O_i near the a-HfO₂/a-Al₂O₃ interface (layer: amorphous HfO₂, distance from interface 1: 3.1 Å, bonded atoms: 2 Hf + 1 O (charge +2), 3 Hf (charge -2)) was studied in HSE (remark: one site in one model; a metastable level; the glass itself may hold the carrier; not converged with the cell's size; this method missed its lab check; includes rebonding), where its Franck–Condon (vertical) transition level from charge +2 to +1, above Ev of a-HfO₂ equals 5.40 eV, its E_relax after vertical transition (+2 → +1) equals 4.46 eV and its ΔQ (+2/+1) equals 16.5 amu^½ Å.